Computed values

silicon monovacancy near the interface of SiO₂ with the (111) face of silicon, 1.9 Å into the Si from interface 1, at a site bonded to 4 Si / DFT (r2SCAN) (remark: one site in one model; shallow levels aren't counted; a nearby site is lower; a lower state of another sort isn't counted) / defect charge stable across the Si bandgap 0.00 e